According to DFT (PBEsol), tetragonal Ca2Pd4As3Sb (P-4m2) has a lowest zone-center optical phonon frequency (negative if imaginary) of 50.09 cm-1.
At the PBEsol+DMFT level, tetragonal Mn2IrCo2PdGa2 (P-4m2) shows a largest screened d-shell local moment in the paramagnetic phase of 3.675 μB and a largest unscreened (instantaneous) d-shell local moment of 3.816 μB.
According to DD-RSH-CAM, rhombohedral PbReF6 (R-3m) has a calculated Eg of 6.11 eV.
According to DFT (PBEsol), tetragonal Mn3CoFe6Ni6 (I4mm) (+3% uniaxial strain along [001]) has an atomic volume of 11.1 Å3/atom.
At the r2SCAN meta-GGA level, Mg2GdAg (I4/mmm) (at 1.5 GPa) shows a magnetic moment per atom of 0.00 Bohr magnetons per atom.
According to HISS, CaNiCoC2 (I-4m2) has an elastic stiffness coefficient c33 of 247.4 GPa, an elastic stiffness coefficient c44 of 20.03 GPa, a νH of 0.306, a longitudinal wave speed cL in a polycrystal of 6.725 km s⁻¹, a transverse elastic wave velocity in the polycrystal of 3.553 km s⁻¹ and a Debye temperature (elastic) of 528.4 K.
According to r2SCAN+SOC, orthorhombic Ru2TaVO8 (Imm2) has an electronic DOS in a window of about ±0.4 eV centered on the Fermi energy of 0.424 states/eV per atom.
At the r2SCAN meta-GGA level, rhombohedral BaOsF6 (R-3) shows a calculated Eg of 0.65 eV.
According to rVV10, monoclinic C6H8N2O2Se (P21/c) has a calculated density of 1.937 g/cc, an avg. NN distance rNN of 1.191 Å, a lattice constant a of 7.771 Å, a b lattice parameter of 12.81 Å, a c lattice constant of 7.781 Å and a β angle of the conventional unit cell of 104.1 deg.
According to SevenNet-l3i5 (machine-learned potential), monoclinic BiAlB2O6 (C2) (+1.12% shear strain between [100] and [010]) (remark: doubtful: it relaxed to a cell whose proportions differ from the given one's by over 8%) has an energy difference ΔE with respect to the unstrained lattice of 0.191 meV/atom and a shear stress σs of 0.355 GPa.
According to DFT (PBEsol), B2Al3InN6 (P1) (remark: doubtful) has a reciprocal of the direction-averaged inverse hole effective mass of 0.703 mₑ.
According to HISS, trigonal InGaN2 (P-3m1) has an effective mass of electrons of 0.17 mₑ.